DFT results

formula  case  theory  breaking Ir-C bond distance at the TS [Å]  ν<sub>imag</sub> of the transition state (magnitude, slab frozen) [cm⁻¹]  net Bader charge of the adsorbate at the transition state [e]  E<sub>ZPE</sub>(TS) − E<sub>ZPE</sub>(IS) [eV]
reaction Ir(MeCp)(cod)* → Ir(cod)* + (MeCp)* on Ir(211)  cod: 1,5-cyclooctadiene  rev-vdW-DF2  2.56  69  -0.18  -0.05
reaction IrCl(CO)<sub>2</sub>* → IrCl(CO)* + CO* on Si-terminated IrSi(011) (axes b < a < c)  -  rev-vdW-DF2  2.88  113  -1.11  -0.01